Simulation summary

- Nb in place of one Al atom 2.5 Å below the Al/Sc-terminated Al3Sc(111) surface: BEEF-vdW on rescaled rev-vdW-DF2 geometries (remark: the same calculation in rev-vdW-DF2 missed its lab check on pure metals) ΔE_sub (Nb from Nb(s), Al to Al(s)) 1.00 eV, E_seg (vs. equivalent site 4.9 Å deep, negative when this site is preferred) -0.14 eV
- Zr substituting for one Mo atom at a depth of 1.1 Å in Si-terminated tetragonal MoSi2(112): RPBE on rescaled rev-vdW-DF2 geometries (remark: the same calculation in rev-vdW-DF2 missed its lab check on pure metals) ΔE_sub (Zr from Zr(s), Mo to Mo(s)) 0.30 eV, E_seg (vs. equivalent site 5.0 Å deep, negative when this site is preferred) -0.88 eV
- single B_Si defect 3.1 Å beneath the Si-terminated (111) surface of C54-TiSi2, c > b > a cell setting, B does not stay on the site when relaxed: BEEF-vdW on rescaled rev-vdW-DF2 geometries (remark: the same calculation in rev-vdW-DF2 missed its lab check on pure metals; the clean surface is partly reconstructed) substitutional impurity formation energy (μ_B set by gaseous BH3 minus 3/2 H2, μ_Si by bulk solid Si) 0.63 eV, E_seg (vs. equivalent site 4.4 Å deep, negative when this site is preferred) 0.12 eV
- Ta-doped stepped Mo(321) (one dopant atom on the Mo site 0.7 Å below the surface): r²SCAN+rVV10 on rescaled rev-vdW-DF2 geometries (remark: the same calculation in rev-vdW-DF2 missed its lab check on pure metals) ΔE_sub (Ta from Ta(s), Mo to Mo(s)) -0.52 eV, E_seg (vs. equivalent site 4.0 Å deep, negative when this site is preferred) 0.02 eV
- Ni/Si-terminated NiSi(111) with one Ni atom 1.7 Å below the surface replaced by Hf, b < a < c setting, Hf relaxes off-site: RPBE on rescaled rev-vdW-DF2 geometries (remark: the same calculation in rev-vdW-DF2 missed its lab check on pure metals; a host atom moved far off its site) substitution energy ΔE_sub (Hf source: solid Hf, Ni sink: bulk ferromagnetic Ni) 0.79 eV
- P-doped Rh(111) (one substitutional dopant, site 2.2 Å below the surface): r²SCAN+rVV10 on rescaled rev-vdW-DF2 geometries (remark: the same calculation in rev-vdW-DF2 missed its lab check on pure metals; the slab may have a lower magnetic state) substitutional impurity formation energy (μ_P set by gaseous PH3 minus 3/2 H2, μ_Rh by bulk solid Rh) -0.60 eV, E_seg (vs. equivalent site 4.3 Å deep, negative when this site is preferred) -0.37 eV
- one Co dopant at a first-layer Ir lattice site of the Ir(100) slab: r²SCAN+rVV10 on rescaled rev-vdW-DF2 geometries (remark: the same calculation in rev-vdW-DF2 missed its lab check on pure metals; the real surface reconstructs, unlike this one) ΔE_subst with ferromagnetic Co(s) as source and Ir(s) as sink -0.06 eV, E_seg (vs. equivalent site 3.8 Å deep, negative when this site is preferred) -0.23 eV
- Hf-doped stepped Ru(10-15) (one dopant atom on the Ru site 3.9 Å below the surface): RPBE on rescaled rev-vdW-DF2 geometries (remark: the same calculation in rev-vdW-DF2 missed its lab check on pure metals) ΔE_sub (Hf from Hf(s), Ru to Ru(s)) -0.86 eV
- O in place of one Co atom in the top plane of the Co/Si-terminated CoSi2(110) surface, O relaxes off the site: r²SCAN+rVV10 on rescaled rev-vdW-DF2 geometries (remark: the same calculation in rev-vdW-DF2 missed its lab check on pure metals) formation energy of substitutional O from gaseous H2O, yielding H2 gas and ferromagnetic bulk Co 0.04 eV, E_seg (vs. equivalent site 3.8 Å deep, negative when this site is preferred) -1.76 eV
- Zn_Al in the surface plane of γ-TiAl(110) (Al termination), orientation given in four-atom-cell notation: BEEF-vdW on rescaled rev-vdW-DF2 geometries (remark: the same calculation in rev-vdW-DF2 missed its lab check on pure metals) ΔE_sub (Zn from Zn(s), Al to Al(s)) 0.15 eV, E_seg (vs. equivalent site 5.5 Å deep, negative when this site is preferred) -0.32 eV